Simulation summary

Formula, Space group, Case, Functional, Remark, Result
Ag4Ga4TeSSe6, "P1, triclinic", -, HSE06, -, calculated bandgap 0.00 eV
Fe4Al3, -, "(001) film, about 10 Å thick ({100} on the underlying cubic axes), with Si for the outermost Al", r2SCAN, -, magnetization M 1.43 μB/atom
diiron trioxide, "R-3c, rhombohedral", "Ru on the Fe site, 1/16 substitution", PBEsol, -, density of electronic states g(E) within roughly 0.4 eV on either side of the Fermi level 0.758 states/eV per atom; spin polarisation of the electronic states near the Fermi level -71.49 %; net μ_spin per cell 16 μ_B; largest atomic spin magnetic moment 0.937 μ_B
Cu4C4N4TeSeS2, "Cm, monoclinic", -, PBEsol, -, ΔE_f 0.26 eV/atom
TiTaCN, "R3m, rhombohedral", -, r2SCAN, -, density of electronic states g(E) within roughly 0.4 eV on either side of the Fermi level 0.320 states/eV per atom
ZrRu2Ge2, I4/mmm, -, MACE-MPA-0 (machine-learned potential), -, atomic volume 17.1 Å^3/atom
Ga2Se2Te, I41md, -, DD-RSH-CAM, -, calculated largest energy gap near the Fermi level 2.957 eV; calculated HOMO-LUMO gap 2.957 eV
Cs2CaI3Cl, "Immm, orthorhombic", -, HSE06, -, ΔE_f -1.96 eV/atom
two-layer pseudowollastonite (CaSiO3), C2/c, "Na substituting for Ca (site 1 of 2), 1 in 6", r²SCAN+D3(BJ), -, net μ_spin per cell 1 μ_B; largest atomic spin magnetic moment 0.093 μ_B
Au8In2Ge, "Immm, orthorhombic", -, r2SCAN, -, atomic volume 19.1 Å^3/atom
Sc2Zr2N3, C2/m, -, HSE06, -, density of electronic states g(E) within roughly 0.2 eV on either side of the Fermi level 0.262 states/eV per atom
K2Li2SeTe, "P4mm, tetragonal", "Bi on the Te site, 1/4 substitution", r2SCAN, -, a 4.655 Å; cell length c 7.635 Å; mean dopant-site bond length (CN = 4) 2.924 Å; atomic volume change ΔΩ/Ω_0 1.335 %
RbCl2, "I4/mmm, tetragonal", "S on the Cl site (6-fold site), 1/20 substitution", PBEsol, -, ΔE_sub 2.49 eV
ScCu5Ga6Si, P1, far pair, BLYP, doubtful: it includes the strain energy of another functional's geometry, pair binding energy (negative = bound) -0.042 eV
Ti4SnC2Se, "P-6m2, hexagonal", -, TASK, -, density of electronic states g(E) within roughly 0.4 eV on either side of the Fermi level 0.401 states/eV per atom
Zr3Pt3ZnAl2, "Amm2, orthorhombic", "(010) facet, film thickness 12.2 Å", HSEsol+SOC, doubtful: it includes the strain energy of another functional's geometry, specific surface energy 2.37 J/m²